Computed values

LuPdSi in P63/mmc | N12 | enthalpy of formation -0.98 eV per atom
Ba2Cu in Amm2 | MS-B86bl | enthalpy of formation 0.10 eV per atom
Y2AsO2 in I4/mmm | SCAN+rVV10 | enthalpy of formation -3.04 eV per atom
CuMgPdZn in F-43m | MACE-MPA-0 (machine-learned potential) | enthalpy of formation -0.37 eV per atom